crystal, space group, case, method, density of states within about 0.2 eV of the Fermi level [states/eV per atom], mean Fermi velocity [10⁵ m/s]
InAg2Au, #156, -, RPBE, 0.268, 10.55
Al2IrRh, #123, in the unit cell of RhNiAl2, GGA-PBE, 0.276, 4.490